DFT results

We ran r²SCAN on the Na-Mg-Tl compound Na₂MgTl in P6₃/mmc, #194 and found that its formation energy per atom is -0.1 eV atom⁻¹.

When Ba₂GeAs₂ in P2₁/c, #14 is calculated with HSE06 with spin-orbit coupling where it matters, at 300 K, the HSE06 electron DOS mass is 1.70 m₀.

We ran r2SCAN+U on V5O12 in P21/c (remark: the magnetic order is undecided) and found that its maximum local moment m_max is 0.69 Bohr magnetons, its Js is 0.05 T and its magnetic energy difference ΔE = E_other − EFM (lowest-energy other order) is 0.0 meV per magnetic atom.

We ran r²SCAN on scheelite-type lutetium arsenate and found that its a-axis lattice thermal conductivity at 300 K (r2SCAN, phonon BTE) is 10.41 W m⁻¹ K⁻¹, its r2SCAN lattice thermal conductivity κL in the b direction at 300 K from the phonon Boltzmann equation is 10.41 W m⁻¹ K⁻¹, its lattice contribution to the c-axis thermal conductivity at 300 K from Boltzmann transport theory at the r2SCAN level is 6.83 W m⁻¹ K⁻¹, its κ-weighted median phonon MFP (r2SCAN, BTE, 300 K) is 49.4 nm, its direction-averaged phonon thermal conductivity of the isotopically pure crystal at 300 K from the Boltzmann transport equation with r2SCAN is 9.23 W m⁻¹ K⁻¹ and its proportion of heat-carrying phonon scattering due to four-phonon interactions in an r2SCAN BTE calculation at 300 K is 2.9 %.

We ran r²SCAN on BiAlTeO₆ in P312, #149 (temperature: 900, carriers: electrons, doping: 19) and found that its thermoelectric power factor (PF) anisotropy ratio, best/worst axis, with electron doping optimised for the best axis (AMSET, T = 900 K) is 1.6, its maximum figure of merit zT under electron doping at 900 K using an assumed lattice thermal conductivity is 0.18, its deformation potential constant E1 for electrons is 6.1 eV, its high-frequency dielectric constant ε∞ used in the AMSET calculation is 4.4, its low-frequency dielectric constant used as input to AMSET is 22.5 and its effective polar optical phonon energy is 53 meV.

We ran r²SCAN on the (121) surface of Sc3AuO in Imma and found that its vacuum work function is 2.6 eV.

We ran r²SCAN on Cu3NiO6 in Cmmm (remark: the magnetic order is undecided) and found that its maximum local moment m_max is 0.95 Bohr magnetons, its Js is 0.26 T, its abs(P(EF)) is 7 % and its magnetic energy difference ΔE = E_other − EFM (lowest-energy other order) is -2 meV per magnetic atom.

We ran r²SCAN on the TlTeS(101̄) surface in P1, #1 and found that its specific surface energy is 0.2 J/m^2.

When lanthanum manganese nitride (LaMnN₃) in C2/m, #12 is calculated with an independent-particle absorption spectrum (r2SCAN, shifted to HSE06's gap), the computed absorption onset relative to the band gap is 0.42 eV, the birefringence at a wavelength of 589 nm is 1.528 and the n at 589 nm is 3.54.

When the (11̄0) surface of gadolinium telluride (Gd₅Te₇) in P1̄, #2 is calculated with r²SCAN, the vacuum work function is 3.9 eV.

We ran GGA-PBEsol on the hexagonal Laves phase MgIr₂(101̄0) surface and found that its specific surface energy is 2.1 J/m^2.

We ran r2SCAN, with independent particles on the Ba-Cd-Zn compound Ba₆Cd₂Zn in Fmmm, #69 and found that its film extinction coefficient at 248 nm is 1.48 and its n (film, λ = 248 nm) is 0.81.

When CsTaB₂O₆ in Pmn2₁, #31 is calculated with HSE, the computed Eg^dir is 5.27 eV and the computed band gap in the presence of spin-orbit coupling is 4.93 eV.

When monoclinic Y₄Al₂O₉ is calculated with r2SCAN0, the formation energy per atom is -3.8 eV atom⁻¹.

We ran r²SCAN on Ca₂Co₄Ge₃P in P4mm, #99 (remark: the magnetic order is undecided) and found that its maximum local moment m_max is 0.57 Bohr magnetons, its Js is 0.07 T, its abs(P(EF)) is 19 % and its magnetic energy difference ΔE = E_other − EFM (lowest-energy other order) is 1 meV per magnetic atom.

When rubidium gold oxide (RbAuO₂) in Cmcm, #63 is calculated with r²SCAN, the net magnetic moment μ is 0.0 μ_B/atom.